With r²SCAN, we obtain for an O atom (bonded to 2 In and 2 Zn; 2.98 Å from the defect) at interstitial H (charge -1; as H on metal; nearest metals In at 1.9 Å, Zn at 2.1 Å, Ga at 2.1 Å, Zn at 2.3 Å and In at 3.1 Å) in amorphous InGaZnO4 (remark: such values missed their lab check; a learned potential made the glass; usually not the lowest form at this charge) a quadrupole coupling C_Q of ¹⁷O of 1.88 MHz and a field-gradient asymmetry η of 0.35.

With HSE06 on r2SCAN geometries, we obtain for an O atom (bonded to 3 In and 1 Zn; 3.42 Å from the defect) at an O vacancy (charge 0; the missing O was bonded to 2 In, 1 Ga and 1 Zn; nearest metals In at 1.5 Å, In at 1.7 Å, Ga at 2.3 Å, Zn at 2.9 Å and Ga at 3.4 Å) in amorphous In-Ga-Zn-O (In:Ga:Zn = 3:1:2) (remark: such values missed their lab check; a learned potential made the glass; includes a lasting rearrangement of the glass; the sign means little, as η is near 1) a quadrupole coupling C_Q of ¹⁷O of -2.19 MHz.

Calculations on the reaction Co(C5H5)(CO)* → Co(C5H5)* + CO* (further dissociation; following CoCp(CO)2 → Co(C5H5)(CO)* + CO*; the grafted Co is bonded to three Mo of the surface) on bare Mo(110) facet (1.12 nm² cell) with transition-state theory on rev-vdW-DF2//r2SCAN+rVV10 (remark: not checked against measurements; its electronic state is in doubt) yield a log10 of the rate constant of crossing the barrier in s⁻¹ (100 °C) of 9.3, a log10 of the rate constant of crossing the barrier in s⁻¹ (200 °C) of 10.1, a log10 of the rate constant of crossing the barrier in s⁻¹ (300 °C) of 10.7 and a log10 of the rate constant of crossing the barrier in s⁻¹ (400 °C) of 11.1.

Calculations on a self-supporting film (orientation (100), thickness 0.48 nm) of W [Im-3m] (3 atomic layers) with PBEsol on rescaled r2SCAN geometries (remark: not checked against measurements) yield an excess energy over the bulk crystal (0 K) of 1.881 eV/atom and an excess energy per nominal surface area (0 K) of 4.54 J/m².

With PBEsol ΔSCF on r2SCAN+rVV10 geometries, we obtain for an F atom (in F5Mo; bonded to Mo; one of 2 alike) of the adsorbed product of the step MoF6 → MoF5* + F* on clean monoclinic HfO2(-111) slab (coverage 0.76 per nm²) (remark: its lab check passed, but had no case like this; the product may have lower forms) a core-level F 1s binding energy (from the vacuum level of the adsorbate-free surface, calibrated to one measured line) of 689.90 eV.

Calculations on the reaction C2H5* → H* + C2H4(g) (β-hydride elimination; the group's β H atom goes to the C atom that bore the alkyl) at two neighbouring top atoms (C-C2H5 and C-H) on otherwise H-covered 4H-SiC(000-1) (0.98 nm² cell) with r2SCAN+rVV10 yield a zero-point correction to the activation barrier of -0.21 eV and a zero-point correction to the reaction energy (to the separated products) of -0.16 eV.

With ωB97M-V//PBE0-D3(BJ), we obtain for gaseous MnF2 a ground-state spin multiplicity of 6.

Calculations on the aqueous reaction of water with the SiO2 model cluster Si(OH)3-OSiH3 that breaks the Si–O bond (1 further explicit water, in pure water, associative path) with ωB97M-V/SMD//B3LYP-D4 (remark: this method missed its lab check) yield a Gibbs energy of the reactant complex relative to the separated reactants (25 °C) of 14.4 kJ/mol, a Gibbs energy of the first transition state relative to the separated reactants (Si-O forms, 25 °C) of 98.6 kJ/mol, a Gibbs energy of the intermediate relative to the separated reactants (adduct, 25 °C) of 90.8 kJ/mol, a Gibbs energy of the second transition state relative to the separated reactants (Si-O breaks and 2 H transfers, 25 °C) of 112.5 kJ/mol and a Gibbs energy of the product complex relative to the separated reactants (25 °C) of 30.4 kJ/mol.

With r2SCAN+rVV10 on rescaled rev-vdW-DF2 geometries, we obtain for a substitutional Br impurity at a lattice site 3.7 Å beneath the (100) surface of Rh (remark: the same calculation in rev-vdW-DF2 missed its lab check on pure metals) a substitution energy (Br taken from gaseous HBr minus ½ H2, Rh returned to solid Rh) of 3.32 eV.

With optB86b-vdW on r2SCAN geometries, we obtain for Hf migration by the vacancy mechanism in CuAl2 [I4/mcm] (on Al's site, paired with a vacancy of Al) (remark: not checked against measurements) a solute-vacancy binding energy (positive if they attract) of 1.01 eV.

With HSE06 on r2SCAN geometries, we obtain for an O atom (bonded to 1 In and 3 Zn; 3.56 Å from the defect) at an O vacancy holding two H (charge 0; as two H on metals; the missing O was bonded to 2 In and 1 Ga; nearest metals Ga at 1.8 Å, In at 2.1 Å, Zn at 3.0 Å, In at 3.2 Å and Zn at 3.4 Å) in amorphous In-Ga-Zn oxide (In:Ga:Zn = 5:1:6) (remark: such values missed their lab check; a learned potential made the glass; includes a lasting rearrangement of the glass) a quadrupole coupling C_Q of ¹⁷O of 1.77 MHz.

With ωB97M-V//ωB97X-D3(BJ), we obtain for the gas-phase dissociation In(EtCp)Me2⁺ (rearranged) → InMe2 + EtCp⁺ (remark: not checked against measurements; a ground state's spin is unsure) a dissociation energy at 0 K of 3.35 eV.

With ωB97X-D3(BJ), we obtain for gaseous MoH2F4⁻ (doublet, anion of: tetrafluorodihydridomolybdenum) a largest F-Mo-H angle of 138 degrees and a H-Mo-H angle of 58 degrees.

Calculations on the model's only O atom bonded to one Al, one Hf and one Ti in the amorphous HfO2 in a stack of Ti3AlC(001)–amorphous HfO2–Ti3AlC(001) junction with PBEsol on r2SCAN geometries (remark: atoms' shifts narrowly missed their lab check; one small model of the interface; the stack's own moments are left out; the shift's zero is unsure by a few tenths of an eV) yield an initial-state O 1s binding-energy shift (relative to the mean line 3 to 5.5 Å from the metal in the amorphous HfO2) of -0.24 eV.

Calculations on CrB-type HfAl [Cmcm] with PBEsol + Boltzmann transport (remark: the same calculation in r2SCAN missed its lab check) yield a phonon-limited resistivity at 295 K (along a) of 16.4 μΩ cm, a phonon-limited resistivity at 295 K (along b) of 48.6 μΩ cm, a phonon-limited resistivity at 295 K (along c) of 38.9 μΩ cm and a phonon-limited resistivity at 295 K (averaged over directions) of 28.0 μΩ cm.

With transition-state theory on r2SCAN+rVV10, we obtain for the reaction Si-O + HF → Si-F + H-O of one molecule with one Si-O bond in amorphous silicon oxycarbide with 9% C and no H (modelled as Si42C10O64) (at one 1.67 Å bond picked for a low transition state, with the attacked Si bonded to 4 O, and the leaving O to 2 Si at an angle of 133° to the bond) (remark: not checked against measurements; the glass is a bond-switching model; no tunnelling or back reaction) a log10 of the prefactor in s⁻¹ (including the zero-point term, 900 °C) of 12.1.

With HISS, we obtain for oxygen vacancy in amorphous Ga–Zn–O (Ga:Zn = 1:1) (162-atom sample no. 7, Fermi level at the conduction band minimum, against ½O2) (remark: a learned potential made the glass; not checked against measurements) a lowest formation energy plus long-range migration barrier (charge +2) of 6.19 eV.

With B3LYP-D4/C-PCM, we obtain for the second transition state in the aqueous cleavage of the Si-O bond of Si(OSiH3)(OH)F-OSiH3 (a cluster model of SiO2) by OH⁻ (3 further explicit waters, etchant at 1 mol/L, associative path; at this point: Si-O breaks) a Si-O distance (bond to the leaving group) of 2.357 Å and a magnitude of the imaginary frequency of 178 cm-1.

With r2SCAN+rVV10, we obtain for wurtzite AlN with substitutional Hf (8.33% of cations) and substitutional C (8.33% of anions) (stress-free, one quasi-random Al44Hf4C4N44 cell, uniform polarization reversal through the layered hexagonal structure) (remark: not checked against measurements) a switching barrier of 191.9 meV per formula unit, an energy of the reversed state relative to the start, with the dopants left in place of 19.3 meV per formula unit and a spontaneous polarization (half the charge switched along c) of 123.8 μC/cm².

With r²SCAN, we obtain for GaAs (F-43m) with Si replacing 1.56% of the As atoms (3.4×10²⁰ cm⁻³) (periodic array of neutral dopants, at the undoped r2SCAN lattice, no spin-orbit coupling) (remark: not checked against measurements) a number of free holes per dopant of 1.

With ωB97X-D3(BJ), we obtain for gaseous HfF4(PH3)⁻ (doublet, anion of: tetrafluoro(phosphine)hafnium) a zero-point energy of 0.873 eV.

With r²SCAN, we obtain for an O atom (bonded to 1 In and 2 Ga; 3.99 Å from the defect) at an O vacancy holding one H (charge +1; as H on metal; the missing O was bonded to 2 In, 1 Ga and 1 Zn; nearest metals In at 2.1 Å, In at 2.2 Å, Ga at 2.2 Å, Zn at 2.6 Å and Zn at 3.6 Å) in amorphous In-Ga-Zn-O (In:Ga:Zn = 1:3:2) (remark: not checked against measurements; a learned potential made the glass; without the cell's charged background, about 0.2 eV higher per unit of positive charge; with the core hole its sign may differ) an initial-state O 1s binding-energy shift (relative to its element's mean in the defect-free film) of -0.09 eV and an initial-state O 1s binding-energy shift (relative to the same atom without the defect) of 0.31 eV.

Calculations on an isolated system of one neutral nickel atom and one neutral thallium atom (lowest electronic state found, head-on collision, by centre-of-mass energy) with scalar-relativistic ωB97M-V (remark: not checked against measurements; lacks spin-orbit coupling, which matters here) yield a distance of closest approach (at 1 eV) of 1.965 Å, a distance of closest approach (at 3 eV) of 1.851 Å, a distance of closest approach (at 10 eV) of 1.642 Å, a distance of closest approach (at 30 eV) of 1.411 Å and a distance of closest approach (at 100 eV) of 1.141 Å.

With transition-state theory on r2SCAN+rVV10, we obtain for the etch step (*Si)2(*SiH)Si(NH2) + HF(g) → (*Si)(*SiH)SiF(NH2) + *SiH (HF breaking the Si-Si back bond) on Si(100)-(2×1), with one NH2 and one H on each dimer, and every NH2 on the same side of the row (1.18 nm² cell) (remark: this method missed its lab check on barriers) a log10 of the rate of crossing the barrier in s⁻¹ (from the gas at 1 Torr, per free site, 250 °C) of -5.3, a log10 of the rate of crossing the barrier in s⁻¹ (from the gas at 1 Torr, per free site, 600 °C) of -1.9, a log10 of the rate constant of crossing the barrier in s⁻¹ (from the adsorbed state, 25 °C) of -14.1, a log10 of the rate constant of crossing the barrier in s⁻¹ (from the adsorbed state, 250 °C) of -2.3 and a log10 of the rate constant of crossing the barrier in s⁻¹ (from the adsorbed state, 600 °C) of 4.1.